{"formula": "K₂AuBi", "sg": "Cmcm", "xc": "r2SCAN", "formation enthalpy [eV per atom]": -0.52}
{"formula": "BaPt₂Zn₂", "sg": "I4/mmm", "xc": "r2SCAN", "formation enthalpy [eV per atom]": -0.70}